First-principles data

ωB97M-V/SMD//B3LYP-D4 predicts that the first transition state in the aqueous cleavage of the Nb-N bond of NbO(OH)2-NHNbO(OH)2 (a cluster model of the oxidised surface of a nitride of Nb) by H2O2 (keeping its O-O bond) (3 further explicit waters, etchant at 1 mol/L, a path on which the metal first binds the new group; at this point: Nb-O forms) has a Wiberg bond index of the Nb–N bond to the leaving group of 0.41, a q_IAO(central Nb) of 1.85 e, a net atomic charge of the leaving N from IAO population analysis of -0.96 e and a Wiberg bond index of the forming Nb–O bond of 0.04.
ωB97M-V/SMD//B3LYP-D4 predicts that the intermediate in the aqueous cleavage of the Nb-N bond of NbO(OH)2-NHNbO(OH)2 (a cluster model of the oxidised surface of a nitride of Nb) by HCl (3 further explicit waters, etchant at 1 mol/L, its parts already together, a path on which the metal first binds the new group; at this point: with the bond whole and a new group other than water on the metal) has a Wiberg bond index of the Nb–N bond to the leaving group of 0.40, a q_IAO(central Nb) of 1.70 e, a net atomic charge of the leaving N from IAO population analysis of -0.96 e and a Wiberg bond order of the new Nb–Cl bond of 0.57.